Relaxed structures from a DFT study of Ca on Ga's site in GaAlSb2 (P-4m2)

They can include metastable forms and reference structures, such as a clean host or a free molecule. Learned potentials proposed many of the starting structures, and made any amorphous part.

A periodic cell (Al24CaGa23Sb48, atomic moments summing to 0.5 μB), relaxed in r2SCAN+rVV10:
96
Lattice="8.6766 0 -12.2576 4.3383 13.0149 -6.1288 8.6766 4.3383 12.2576" pbc="T T T"
Ca 12.949 12.862 -18.176
Sb 10.86 13.048 -13.801
Sb 15.166 13.026 -13.823
Sb 10.819 8.663 -13.744
Ga 13.016 8.681 -12.257
Ga 13.017 13.014 -12.271
Ga 8.674 4.446 -12.249
Sb 8.698 10.867 -10.754
Sb 17.324 15.153 -10.773
Sb 13.017 6.513 -10.727
Sb 8.676 6.566 -10.716
Sb 13.027 10.853 -10.738
Sb 8.695 2.415 -10.611
Al 6.515 2.25 -9.17
Al 10.857 2.251 -9.16
Al 10.85 6.521 -9.181
Al 15.194 10.848 -9.191
Al 6.536 10.872 -9.216
Al 10.853 10.864 -9.203
Sb 6.521 8.693 -7.667
Sb 10.834 8.702 -7.663
Sb 6.639 13.027 -7.724
Sb 6.491 4.381 -7.614
Sb 10.892 4.385 -7.6
Sb 15.185 8.685 -7.649
Sb 10.908 13.022 -7.644
Sb 15.202 13.02 -7.649
Ga 12.996 8.71 -6.153
Ga 8.726 13.028 -6.16
Ga 4.354 0.01 -6.144
Ga 4.326 4.319 -6.112
Ga 8.686 4.348 -6.132
Ga 13.04 4.372 -6.069
Ga 8.673 8.671 -6.126
Ga 13.051 13.031 -6.112
Ga 17.364 13.015 -6.126
Sb 4.357 2.162 -4.613
Sb 8.685 2.174 -4.62
Sb 4.328 6.444 -4.581
Sb 8.672 6.513 -4.597
Sb 13.003 6.575 -4.604
Sb 8.693 10.852 -4.622
Sb 13.018 10.86 -4.602
Sb 17.346 10.852 -4.603
Sb 13.013 15.201 -4.594
Sb 17.343 15.207 -4.634
Sb 4.343 10.359 -4.309
Al 2.186 2.178 -3.077
Al 6.518 2.167 -3.069
Al 10.847 2.168 -3.067
Al 6.505 6.51 -3.055
Al 10.84 6.522 -3.059
Al 15.164 6.53 -3.079
Al 10.848 10.847 -3.064
Al 15.178 10.85 -3.057
Al 19.506 10.86 -3.056
Al 15.19 15.194 -3.067
Al 6.571 10.799 -3.016
Al 19.46 15.175 -3.019
Sb 14.997 4.337 -1.659
Sb 2.157 4.347 -1.524
Sb 6.471 4.333 -1.523
Sb 10.768 4.344 -1.535
Sb 6.555 8.642 -1.463
Sb 10.849 8.683 -1.515
Sb 15.192 8.686 -1.518
Sb 10.841 13.02 -1.529
Sb 15.175 13.027 -1.526
Ga 12.942 4.362 -0.054
Ga 4.309 4.344 0.005
Ga 8.624 4.34 -0.003
Ga 13.021 8.683 -0.001
Ga 8.648 12.999 -0.042
Ga 13.009 13.027 0.002
Ga 17.325 13.049 0.021
Ga 8.715 8.653 0.051
Sb 4.339 2.173 1.523
Sb 13.031 6.513 1.513
Sb 8.678 10.853 1.519
Sb 13.014 10.854 1.521
Sb 13.015 15.193 1.533
Sb 8.688 6.488 1.553
Al 10.801 15.179 3.018
Al 6.498 2.182 3.07
Al 6.509 6.508 3.078
Al 10.873 6.499 3.068
Al 10.843 10.84 3.06
Al 15.177 10.856 3.069
Sb 6.508 4.346 4.626
Sb 10.857 4.341 4.61
Sb 10.846 8.672 4.603
Sb 10.836 13.018 4.587
Ga 8.686 4.34 6.132
Ga 8.681 8.673 6.135
Ga 13.011 12.883 6.073
Sb 8.678 6.509 7.66

A periodic cell (Al24CaGa23Sb48, atomic moments summing to 0.5 μB), relaxed in r2SCAN+rVV10:
96
Lattice="8.6766 0 -12.2576 4.3383 13.0149 -6.1288 8.6766 4.3383 12.2576" pbc="T T T"
Sb 15.168 13.029 -13.814
Sb 10.859 13.055 -13.781
Sb 10.826 8.657 -13.739
Ga 13.025 8.681 -12.251
Ga 8.692 13.007 -12.252
Ga 13.021 13.01 -12.256
Ga 8.679 4.411 -12.238
Ga 8.668 8.677 -12.226
Sb 17.332 15.152 -10.759
Sb 8.698 2.317 -10.673
Sb 8.687 6.537 -10.702
Sb 13.024 6.51 -10.727
Sb 8.722 10.839 -10.748
Sb 13.029 10.849 -10.726
Al 6.538 2.233 -9.188
Al 10.839 2.239 -9.173
Al 10.861 6.514 -9.175
Al 10.864 10.849 -9.177
Al 15.197 10.842 -9.181
Al 6.551 10.866 -9.227
Al 15.19 15.183 -9.184
Sb 6.719 13.045 -7.781
Sb 6.525 8.698 -7.663
Sb 6.512 4.368 -7.633
Sb 10.892 4.372 -7.604
Sb 10.849 8.686 -7.639
Sb 15.187 8.679 -7.636
Sb 10.939 13.02 -7.637
Sb 15.217 13.017 -7.641
Ga 8.759 13.039 -6.155
Ga 4.348 4.29 -6.133
Ga 8.692 4.344 -6.127
Ga 13.044 4.354 -6.074
Ga 8.677 8.672 -6.119
Ga 13.013 8.685 -6.118
Ga 13.078 13.024 -6.097
Ga 17.371 13.015 -6.112
Ca 4.408 12.704 -5.936
Sb 4.372 2.156 -4.61
Sb 8.691 2.173 -4.61
Sb 4.34 6.413 -4.596
Sb 8.679 6.512 -4.596
Sb 13.013 6.542 -4.585
Sb 17.349 10.849 -4.595
Sb 8.696 10.861 -4.62
Sb 13.026 10.851 -4.588
Sb 13.024 15.191 -4.574
Sb 17.341 15.211 -4.624
Sb 4.329 10.264 -4.219
Al 2.195 2.211 -3.09
Al 6.529 2.168 -3.056
Al 6.511 6.502 -3.055
Al 15.171 6.511 -3.052
Al 10.849 10.844 -3.057
Al 19.52 10.857 -3.064
Al 10.842 6.513 -3.048
Al 6.585 10.8 -2.998
Al 15.185 10.848 -3.043
Al 15.197 15.185 -3.045
Al 19.438 15.19 -2.995
Sb 15.066 4.334 -1.596
Sb 6.495 4.333 -1.509
Sb 10.786 4.341 -1.515
Sb 2.165 4.357 -1.517
Sb 6.566 8.631 -1.454
Sb 10.857 8.678 -1.506
Sb 15.199 8.682 -1.507
Sb 10.842 13.017 -1.521
Sb 15.184 13.019 -1.503
Ga 4.327 4.339 0.005
Ga 8.65 4.332 0.022
Ga 12.967 4.365 -0.043
Ga 13.027 8.678 0.009
Ga 8.651 12.997 -0.032
Ga 13.01 13.029 0.013
Ga 8.724 8.639 0.059
Sb 4.341 2.174 1.534
Sb 13.031 6.509 1.529
Sb 8.68 10.846 1.525
Sb 13.014 10.855 1.526
Sb 13.014 15.197 1.544
Sb 8.695 6.483 1.571
Al 10.803 15.195 3.039
Al 6.501 2.178 3.077
Al 6.509 6.506 3.085
Al 10.877 6.497 3.086
Al 10.844 10.839 3.066
Al 15.179 10.858 3.067
Sb 6.516 4.343 4.63
Sb 10.861 4.337 4.626
Sb 10.847 8.674 4.613
Sb 10.836 13.018 4.593
Ga 8.689 4.34 6.142
Ga 8.681 8.668 6.144
Ga 13.012 12.871 6.072
Sb 8.676 6.509 7.672

A periodic cell (Al12CaGa11Sb24, net moment 1 μB), relaxed in HSE06:
48
Lattice="-4.3383 -8.6766 -6.1288 4.3383 -8.6766 6.1288 -8.6766 4.3383 6.1288" pbc="T T T"
Ca -4.345 -8.468 -5.761
Al -6.605 -6.467 -3.008
Sb -6.49 -8.697 -1.56
Sb -2.157 -8.691 -1.574
Sb -2.178 -13.092 -1.529
Sb -6.52 -4.297 -1.479
Sb -2.122 -4.271 -1.476
Ga -4.315 -8.674 -0.046
Ga -8.707 -4.335 -0.02
Ga -4.319 -4.337 -0.005
Sb -4.322 -10.84 1.465
Sb -0.01 -10.826 1.469
Sb -8.683 -6.523 1.501
Sb -4.341 -6.517 1.492
Sb -0.007 -6.53 1.487
Sb -8.679 -2.158 1.505
Sb -4.33 -2.163 1.5
Sb 0.008 -2.432 1.705
Sb 0.013 -14.606 1.93
Al -6.472 -10.888 3.008
Al -2.175 -10.865 3.025
Al -6.511 -6.518 3.03
Al -2.177 -6.525 3.032
Al -6.498 -2.171 3.031
Al -10.812 -6.585 3.097
Al -2.198 -2.246 3.094
Al -10.747 -2.103 3.148
Sb -6.455 -13.023 4.52
Sb -6.498 -8.704 4.54
Sb 2.118 -8.714 4.515
Sb -2.209 -8.697 4.564
Sb -2.219 -4.401 4.625
Sb -6.502 -4.346 4.564
Sb -6.484 -0.006 4.567
Ga -0.01 -8.707 6.026
Ga -8.671 -8.628 6.03
Ga -4.359 -8.678 6.098
Ga -4.371 -4.375 6.147
Ga -0.018 -4.355 6.108
Ga -8.667 -4.324 6.084
Ga -8.626 -0.026 6.109
Ga -4.328 -0.022 6.109
Sb -0.006 -6.551 7.59
Sb -4.34 -2.188 7.639
Sb -4.342 -6.544 7.657
Al -6.533 -6.521 9.145
Al -6.532 -2.223 9.149
Al -2.14 -6.505 9.162

A periodic cell (Al12CaGa11Sb24, charge -1), relaxed in HSE06:
48
Lattice="-4.3383 -8.6766 -6.1288 4.3383 -8.6766 6.1288 -8.6766 4.3383 6.1288" pbc="T T T"
Ca -4.322 -8.648 -6.089
Al -2.141 -10.905 -3.006
Al -6.537 -6.449 -3.007
Al -2.132 -6.409 -2.993
Sb -2.133 -8.656 -1.586
Sb -2.171 -13.082 -1.523
Sb -6.493 -8.675 -1.544
Sb -6.481 -4.3 -1.472
Sb -2.121 -4.266 -1.476
Ga -4.29 -8.649 -0.055
Ga -0.032 -13.023 0
Ga -8.657 -8.689 0.001
Ga -8.643 -4.31 0.019
Ga -4.298 -4.328 0.021
Sb -0.039 -10.845 1.448
Sb -4.307 -10.811 1.456
Sb -8.685 -6.51 1.523
Sb -4.34 -6.514 1.522
Sb -0.04 -6.511 1.462
Sb -4.329 -2.154 1.53
Sb -8.69 -2.144 1.545
Sb 0.014 -14.943 1.747
Sb 0.006 -2.372 1.728
Al -2.171 -10.856 3.047
Al 2.096 -10.882 2.994
Al -6.45 -10.831 3.001
Al 2.099 -6.519 3.002
Al -6.516 -6.517 3.059
Al -2.174 -6.513 3.06
Al -6.503 -2.156 3.06
Al -2.194 -2.225 3.127
Sb -6.285 -13.014 4.421
Sb 1.991 -8.709 4.414
Sb -6.541 -8.693 4.585
Sb -2.226 -8.691 4.579
Sb -2.226 -4.382 4.647
Sb -6.509 -4.338 4.583
Sb -6.488 0.012 4.594
Ga -4.377 -8.677 6.115
Ga -0.033 -8.705 6.057
Ga -0.011 -4.35 6.122
Ga -8.682 -4.333 6.108
Ga -8.644 0.013 6.15
Ga -4.377 -4.371 6.175
Sb 0.039 -6.554 7.601
Sb -4.352 -6.542 7.681
Sb -4.347 -2.177 7.669
Al -2.107 -6.527 9.137

A periodic cell (Al12CaGa11Sb24, net moment 1 μB), relaxed in DD-RSH-CAM:
48
Lattice="-4.3383 -8.6766 -6.1288 4.3383 -8.6766 6.1288 -8.6766 4.3383 6.1288" pbc="T T T"
Ca -4.345 -8.46 -5.749
Al -6.607 -6.469 -3.01
Sb -6.49 -8.698 -1.567
Sb -2.155 -8.691 -1.581
Sb -2.181 -13.095 -1.536
Sb -6.525 -4.299 -1.482
Sb -2.121 -4.271 -1.482
Ga -4.314 -8.672 -0.048
Ga -8.717 -4.334 -0.021
Ga -4.32 -4.337 -0.007
Sb -4.323 -10.839 1.471
Sb -0.009 -10.83 1.471
Sb -8.684 -6.522 1.505
Sb -4.342 -6.517 1.499
Sb -0.007 -6.524 1.492
Sb -8.678 -2.158 1.51
Sb -4.33 -2.161 1.503
Sb 0.008 -2.423 1.709
Sb 0.012 -14.607 1.938
Al -6.472 -10.891 3.009
Al -2.174 -10.868 3.024
Al -6.512 -6.518 3.028
Al -2.176 -6.525 3.032
Al -6.497 -2.171 3.03
Al -10.811 -6.584 3.098
Al -2.201 -2.244 3.093
Al -10.746 -2.104 3.148
Sb -6.477 -13.024 4.523
Sb -6.496 -8.706 4.531
Sb 2.141 -8.717 4.518
Sb -2.208 -8.699 4.558
Sb -2.22 -4.401 4.621
Sb -6.501 -4.346 4.557
Sb -6.48 -0.005 4.558
Ga -0.002 -8.708 6.021
Ga -8.67 -8.635 6.025
Ga -4.359 -8.678 6.098
Ga -4.373 -4.375 6.149
Ga -0.019 -4.355 6.109
Ga -8.667 -4.323 6.084
Ga -8.623 -0.02 6.105
Ga -4.326 -0.023 6.11
Sb -0.007 -6.554 7.594
Sb -4.34 -2.188 7.647
Sb -4.343 -6.545 7.665
Al -6.534 -6.521 9.145
Al -2.141 -6.502 9.163
Al -6.532 -2.227 9.151

A periodic cell (Al12CaGa11Sb24, charge -1), relaxed in DD-RSH-CAM:
48
Lattice="-4.3383 -8.6766 -6.1288 4.3383 -8.6766 6.1288 -8.6766 4.3383 6.1288" pbc="T T T"
Ca -4.322 -8.648 -6.09
Al -2.141 -10.905 -3.007
Al -6.537 -6.449 -3.008
Al -2.133 -6.409 -2.993
Sb -6.493 -8.675 -1.553
Sb -2.133 -8.656 -1.595
Sb -2.171 -13.082 -1.531
Sb -6.481 -4.3 -1.481
Sb -2.121 -4.266 -1.485
Ga -4.29 -8.649 -0.055
Ga -0.031 -13.023 0
Ga -8.657 -8.689 0.001
Ga -8.642 -4.311 0.019
Ga -4.298 -4.328 0.021
Sb -4.307 -10.811 1.465
Sb -0.04 -10.845 1.457
Sb -8.685 -6.511 1.532
Sb -4.34 -6.514 1.53
Sb -0.04 -6.511 1.471
Sb -4.329 -2.154 1.539
Sb -8.691 -2.144 1.553
Sb 0.006 -2.372 1.737
Sb 0.014 -14.943 1.756
Al -2.172 -10.856 3.047
Al 2.096 -10.882 2.994
Al -6.45 -10.831 3
Al 2.099 -6.519 3.002
Al -6.516 -6.517 3.059
Al -2.174 -6.513 3.06
Al -6.503 -2.156 3.06
Al -2.194 -2.225 3.127
Sb -6.285 -13.014 4.413
Sb 1.991 -8.709 4.405
Sb -6.541 -8.693 4.576
Sb -2.226 -8.691 4.57
Sb -2.225 -4.382 4.638
Sb -6.509 -4.338 4.575
Sb -6.488 0.012 4.585
Ga -4.377 -8.677 6.115
Ga -0.033 -8.705 6.057
Ga -0.011 -4.35 6.122
Ga -8.682 -4.333 6.108
Ga -8.644 0.012 6.15
Ga -4.377 -4.371 6.175
Sb 0.038 -6.554 7.609
Sb -4.352 -6.542 7.69
Sb -4.347 -2.177 7.677
Al -2.108 -6.527 9.137
